| formula | functional | remark | distance to the nearest Cu atom at the step's foot [Å] | Bader atomic charge at the step foot [e] | Hirshfeld spin moment, absolute value, at the step's foot [μB] |
|---|---|---|---|---|---|
| Cu adatom at a close-packed step on Cu(100) with Co at alternate step-edge sites | DFT-PBEsol | the added element's arrangement is assumed | 2.38 | -0.02 | 0.01 |